When an excess hole in strained MgO (ε = +0.5%, +0.5%) is calculated with PBEsol+U, the self-trapping energy is 0.299 eV, the hopping barrier is 0.390 eV and the optical depth is 1.90 eV.